Computed values

At the rev-vdW-DF2 level, the reaction Al(CH3CH(CH2)CH3)3F* + TiF3* → Al(CH3CH(CH2)CH3)2F* + Ti(CH3CH(CH2)CH3)F3* on Al-terminated γ-TiAl(110) (remark: this method missed its lab check) shows an activation energy relative to the separately adsorbed reactants of 0.33 eV.
According to RPBE//rev-vdW-DF2, the reaction Ir(cod)(Cp)* + O* → Ir(Cp)* + cyclo[CH(O)CH2CH2CHCHCH2CH2CH]* on Ir(111) (cod: 1,5-cyclooctadiene) (remark: the path may rise further; only an estimate, as no saddle converged; the top lies below the separated reactants or products) has an activation energy relative to the separately adsorbed reactants of -0.04 eV.